Computed values

| Crystal | Symmetry | Method | Result |
|---|---|---|---|
| Ca2Pt3ZnAl4 | P-4m2 | r2SCAN | maximum ρλ over the transport axes 27.9 ×10⁻¹⁶ Ω m² |
| YCoAl2 | Cmcm | r2SCAN | maximum ρλ over the transport axes 19.4 ×10⁻¹⁶ Ω m² |
| Ir6Zn5Ge | Cmmm | r2SCAN | maximum ρλ over the transport axes 10.5 ×10⁻¹⁶ Ω m² |
| Sr2Rh2Cu15 | R-3m | r2SCAN | maximum ρλ over the transport axes 20.0 ×10⁻¹⁶ Ω m² |
| CuAl | Pmma | r2SCAN | maximum ρλ over the transport axes 18.3 ×10⁻¹⁶ Ω m² |
| Rb3Ag2PdCl9 | P-3m1 | r2SCAN+rVV10 | maximum ρλ over the transport axes 84.9 ×10⁻¹⁶ Ω m² |
| La2MnNi9 | P4/mmm | r2SCAN | maximum ρλ over the transport axes 30.8 ×10⁻¹⁶ Ω m²; spin polarisation of the current 8 % |
| Sr2MgRh2 | Immm | r2SCAN | maximum ρλ over the transport axes 28.2 ×10⁻¹⁶ Ω m² |
| Y5AgSi2 | I4/mcm | r2SCAN | maximum ρλ over the transport axes 35.6 ×10⁻¹⁶ Ω m² |
| Mg3Ag3Au2 | Pmmm | r2SCAN | maximum ρλ over the transport axes 10.6 ×10⁻¹⁶ Ω m² |
| La5In2Se2 | Cmce | r2SCAN+rVV10 | maximum ρλ over the transport axes 37.2 ×10⁻¹⁶ Ω m² |
| ordered Ta0.5Nb0.5Au2 | Cmmm | r2SCAN | maximum ρλ over the transport axes 12.4 ×10⁻¹⁶ Ω m² |
| VNi6Rh | Amm2 | r2SCAN | maximum ρλ over the transport axes 10.9 ×10⁻¹⁶ Ω m²; spin polarisation of the current -3 % |
| Mg2InSn | P4/mmm | r2SCAN | maximum ρλ over the transport axes 10.1 ×10⁻¹⁶ Ω m² |
| Sc3Ga | Immm | r2SCAN | maximum ρλ over the transport axes 18.6 ×10⁻¹⁶ Ω m² |
| Y2Fe3Al14 | P63/mmc | r2SCAN | maximum ρλ over the transport axes 35.1 ×10⁻¹⁶ Ω m²; spin polarisation of the current 0.0 % |